a Σ9(221) grain boundary in Cu with its roomy atom taken out was studied in PET-MAD (a learned potential), where its average segregation energy per defect equals -1.14 eV, its grain boundary energy equals 0.915 J m⁻² and its volume expansion per unit boundary area equals 0.326 Å.

Within r2SCAN, the C-segregated Σ5(310) boundary in Mo (interstitial position 2) is found to have an average segregation energy per defect of -2.49 eV, a grain boundary energy of -0.703 J m⁻² and a volume expansion per unit boundary area of 0.431 Å.

a-Ti0.50Si0.50/Si interface model 3 with As_Si in plane 4 (site 1, 4 Si in the first shell) was studied in PET-MAD (a learned potential, unrelaxed), where its segregation energy with respect to a bulk site equals 0.214 eV.

Within a tunnelling model on r²SCAN (VASP, relaxed), B for Si in plane 4 (site 1, with 4 Si as neighbours) at a contact of amorphous Ni0.50Si0.50 on Si, sample 1 is found to have a log10 of the specific contact resistivity in Ω·cm² of -9.41.

Si migration along O-Si⁴⁺-O at the Si(110)/SiO2 interface under -0.1% strain (model A, around site 1, Si-O-Si angles 125° and 138°) was studied in PET-MAD (a learned potential), where its energy of formation relative to the atom in the silicon crystal equals 3.39 eV and its total-energy change for the migration step equals 0.965 eV.

Within a tunnelling model on r²SCAN (VASP, relaxed), the In dopant occupying Si site 4 in plane 2 of an amorphous Ti0.50Si0.50 contact to Si (1 Ti and 4 Si nearest neighbors, sample 19) is found to have a log10 of the specific contact resistivity in Ω·cm² of -9.20.

the O/Al(111) adsorption system was studied in r²SCAN (VASP, free layers: 2, k points: 12, layers: 4), where its oxygen adsorption energy (θ = 1/4 ML) equals -4.61 eV, its differential O adsorption energy from 1/4 to 1/2 ML equals -4.95 eV, its work-function change Δφ at 1/4 monolayer equals -0.13 eV and its ν_⊥(O) at 1/4 ML equals 381 cm^-1.

O* on strained Os(0001) (ε = -4%) was studied in PET-MAD (a learned potential), where its oxygen adsorption energy (θ = 1/4 ML) equals -3.04 eV, its differential O adsorption energy from 1/4 to 1/2 ML equals -2.85 eV, its oxygen adsorption energy for the coverage step from 1/2 to 1 ML equals -2.14 eV and its ν_⊥(O) at 1/4 ML equals 552 cm^-1.